Computed values

formula & space group & system & functional & E$_{vac}$ − E$_{CBM}$ [eV] \\
\hline
ZrKF$_{5}$ & #71 & (001) slab, 4.6 Å film & LDA & 3.31 \\
Sn$_{2}$ZrHfS$_{8}$ & #119 & (100) slab, 4.2 Å film & HSE06 & 4.04 \\
ZrGeO$_{4}$ & #141 & (110) slab, 11.9 Å film & r2SCAN+rVV10 & 3.76 \\
AgLiSO$_{4}$ & #82 & (100) slab, 12.7 Å film & HSEsol & 3.37 \\
HfCu$_{2}$S$_{2}$Se & #12 & (100) slab, 9.2 Å film & r²SCAN & 3.68 \\
RaS2 & C2/c & (010) surface, 7.2 Å film & HSE12s & 1.50 \\
CdNaRbO$_{2}$ & #15 & (001) slab, 9.6 Å film & r2SCAN+D3(BJ)-ATM & 1.91 \\
WLa$_{2}$O$_{6}$ & #31 & (100) slab, 11.0 Å film & HISS+SOC & 3.71 \\